formula & symmetry & functional & formation energy [eV/atom] \\
\hline
ordered SrRu$_{2}$GeAs$_{0.5}$P$_{0.5}$ & Amm2 & r2SCAN+SOC & -0.7 \\
YHBrI & P6$_{3}$mc & rVV10 & -1.6 \\